low quartz (SiO2), B atom occupying a Si lattice site, charge 0, spin 1/2, about C1 symmetry, nucleus: O with 2 Si at 1.60 to 1.62 Å, 2.59 Å from the atom with the most spin
functional: r2SCAN on HSE06 geometries
remark: in a test radical the isotropic part was over 25% off the all-electron value
isotropic ¹⁷O HFCC: -5.14 MHz
¹⁷O anisotropic hfi parameter (A∥ − a)/2: -10.9 MHz

monoclinic HfO2, Hf vacancy defect, charge -1, spin 1/2, about C1 symmetry, nucleus: O with 1 O at 1.32 Å and 1 Hf at 2.73 Å, part of the defect and with the most spin
functional: PBEsol on HSE06 geometries
remark: the state is in doubt
isotropic ¹⁷O HFCC: -23.9 MHz
¹⁷O anisotropic hfi parameter (A∥ − a)/2: -95.9 MHz
¹⁷O quadrupole coupling constant: 16.4 MHz
site spin magnetisation (Voronoi-cell integration): 0.575 electrons

θ-Al2O3 (space group C2/m), interstitial H, charge 0, spin 1/2, about Cs symmetry, nucleus: O with 1 H at 1.52 Å and 3 Al at 1.78 to 1.92 Å, 1.52 Å from the atom with the most spin
functional: HSE06
remark: this charge is never the stable one
isotropic ¹⁷O HFCC: -137 MHz
¹⁷O anisotropic hfi parameter (A∥ − a)/2: -31.7 MHz
¹⁷O quadrupole coupling constant: -0.55 MHz
quadrupolar asymmetry parameter η_Q: 0.51
site spin magnetisation (Voronoi-cell integration): 0.191 electrons
l = 0 projected spin population in the atom's PAW sphere: 0.016 electrons